compound, space group, case, theory, remark, result
C96H54 model of a-C:H at 36 at% H, -, "one CH4 molecule, at the bottleneck of one simulation cell, centered 1.65 Å from the nearest atom of the unperturbed glass, shortest guest–host contact H···H 1.74 Å", r2SCAN+rVV10, not checked against measurements; the glass is a bond-switching model, "percolation barrier for permeation through the glass, measured from the free gas 2.11 eV; migration barrier from the lowest-energy site to the highest saddle point on the most favorable path through the glass 2.56 eV; ZPVE contribution to the permeation energy barrier 0.16 eV"
gas-phase dissociative ionization e⁻ + V(vinyl)Cl3 → VCl3 + C2H3⁺ + 2 e⁻, -, -, r2SCAN-D4//ωB97X-D3(BJ), not checked against measurements, thermochemical threshold Eth(0 K) 11.03 eV
IGZO, "P2/m, No. 10", "Se incorporated on the O sublattice, ordered cation arrangement, at the O site with 1 Ga and 3 In nearest neighbours, mean distance 2.15 Å, net magnetization 0 μB in charge state +6 and 1 μB in charge state +5, metastable structure in charge state +6", DFT-HSE06, it has rearranged away from the named sites; the same atoms are lower as another defect; one charge is never the lowest (negative U); an unsure charge correction, trap level Et − Ev (+6/+5) 1.01 eV; trap depth Ec − Et (+6/+5) 2.01 eV
"Si-doped, O-deficient polar orthorhombic Pca2_1 Hf0.5Zr0.5O2 with Si on 6.25% of cation sites and uncompensated vacancies on 3.12% of O sites", -, "unstressed, a single quasi-random Hf15Zr15Si2O62 supercell, uniform P reversal in which polar and spacer layers trade places", HSE06 on r2SCAN+rVV10 geometries, not checked against measurements; the polar phase is strongly distorted, polarisation switching barrier 37.0 meV per formula unit
polar Pca2₁ phase of Hf0.5Zr0.5O2 with 6.25 cat.% Sc and F on 3.12% of anion sites, -, "unstressed, a single quasi-random Hf15Zr15Sc2O62F2 supercell, uniform P reversal in which polar and spacer layers trade places", DFT-r2SCAN, not checked against measurements; another path to the same state is lower, polarisation switching barrier 81.7 meV per formula unit
gas-phase reaction HfF3(OH) → HfF3 + OH, -, -, PBE0-D3(BJ), not checked against measurements, bond-breaking enthalpy at 298 K 537.9 kJ/mol; reaction entropy at 298 K and 1 bar 143 J/(mol K)
Pd_6 cluster adsorbed on Cu(111), -, "lowest total energy among the structures sampled, no cluster-surface reaction", r2SCAN+rVV10, "this method missed its lab check; a larger cell may hold a lower, longer shape", Eb/n relative to isolated adatoms (positive = attractive) 0.50 eV; energy cost of splitting off one atom as an isolated adatom 0.77 eV; binding energy per atom relative to free atoms (positive = bound) 4.04 eV; splitting energy into 4-atom + 2-atom adsorbed clusters 1.09 eV; splitting energy into 3-atom + 3-atom adsorbed clusters 1.16 eV
(0001) surface of β-Si3N4 with 6.0 OH and 6.0 NH groups per square nanometre, -, "reaction O-H* + butanal → O-(butanal·H)*, 1.50 nm² of surface per supercell", r2SCAN+rVV10, not checked against measurements; the slab has a lower form, "reaction energy before product desorption, relative to the separated reactants -0.89 eV"
gaseous HfCl, -, name: hafnium monochloride, B2GP-PLYP-D3(BJ)//ωB97X-D3(BJ), "not checked against measurements; includes a large, rough spin-orbit shift; spin-contaminated", ionization energy without geometry relaxation 7.09 eV; adiabatic ionization energy (AIE) 6.97 eV; electron affinity E(optimized neutral) − E(optimized anion) 0.36 eV; negative-ion vertical detachment energy 0.48 eV
gas-phase ion-pair dissociation e⁻ + C2H4 → C2H3⁺ + H⁻ + e⁻, -, parent molecule: ethylene, B2GP-PLYP-D3(BJ)//ωB97X-D3(BJ), not checked against measurements, thermochemical threshold Eth(0 K) 12.71 eV
amorphous SiO2 with 4.1 OH per 100 Å² of surface, -, "reaction O-[C4H12NSi]* + HfCl4 → O-HfCl3* + [C4H12NSi]Cl at a full inhibitor layer of bis(dimethylamino)dimethylsilane (bound by SiMe2(NMe2)2 + H* → SiC4H12N* + C2H7N; 2.1 per nm²), less one molecule per cell,, 1.45 nm² of surface per supercell", rev-vdW-DF2//r2SCAN+rVV10, not checked against measurements; one patch of a glass that a learned potential made; the reference layer relaxed to a lower form; the slab has a lower form, "apparent activation energy relative to the separated reactants 0.80 eV; reaction barrier from the adsorbed state 1.62 eV; reaction energy before product desorption, relative to the separated reactants -0.06 eV; E(separated products) − E(separated reactants) 0.02 eV"
polar orthorhombic (Pca21) Hf0.5Zr0.5O2 with Er on 6.25% of the cation sites and compensating vacancies on 1.56% of the O sites, -, "(001) film at +2% biaxial strain, one quasi-random Hf15Zr15Er2O63 cell, single domain, axis 1 the long one and 3 along the polarization as counted from fluorite", r2SCAN+rVV10, -, piezoelectric tensor component e33 at fixed internal coordinates 0.55 C/m2; ionic contribution to the piezoelectric coefficient e33 -2.53 C/m2; elastic constant C33 without internal-strain relaxation 410 GPa
ordered Ge0.25Si0.75, "P-4m2, No. 115", "Ca incorporated on the Si sublattice, ordered alloy, 2g site coordinated by 2 Si and 2 Ge, mean distance 2.38 Å", DD-RSH-CAM, this charge state isn't settled, "closest calcium–silicon distance, charge state +1 2.79 Å; Ca displacement from the ideal lattice site, charge state +1 1.00 Å; closest calcium–silicon distance, charge state 0 2.83 Å; Ca displacement from the ideal lattice site, charge state 0 1.00 Å; closest calcium–silicon distance, charge state -1 2.84 Å; Ca displacement from the ideal lattice site, charge state -1 0.94 Å"
fluorine-terminated bixbyite-type Y2O3(111) with a F surface density of 3.1 nm⁻², -, "reaction Y* + F* + HCOOH(g) → Y(HCOO)* + HF(g) at a top Y atom (originally bonded to 3 O and 3 F), periodic surface cell, 1.94 nm² in area", r2SCAN+rVV10, not checked against measurements; a state may be metastable, energy change on ligand uptake 0.18 eV
"indium gallium oxide (amorphous, 1 In per 5 Ga)", -, "Ga atom (neighbours O at 1.81, 1.86, 1.87 and 1.89 Å; nearest metal In at 2.92 Å; 3.98 Å from the defect) at an O vacancy (charge +1; the missing O was bonded to 1 In and 2 Ga; nearest metals Ga at 1.9 Å, In at 2.2 Å, Ga at 2.4 Å, Ga at 3.4 Å and Ga at 3.7 Å)", HSE06 on r2SCAN geometries, a learned potential made the glass; this form is never the stable one in HSE06, Ns↑ − Ns↓ in the atom's PAW sphere 0.003 electrons; p-electron spin moment of the atom within its PAW sphere 0.002 electrons; d-orbital spin population in the atom's PAW sphere 0.001 electrons
otherwise H-covered Si(001)-2×1 with unrebonded SB steps, -, "reaction SiH2(g) → SiH2* (addition to dangling bonds; the Si atom bridges the two sites) at two neighbouring atoms of a step's edge (bare Si and bare Si), 4.73 nm² cell", rev-vdW-DF2//r2SCAN+rVV10, not checked against measurements; a structure isn't fully relaxed, "reaction energy with the separated reactants as the zero of energy, to the product -3.80 eV"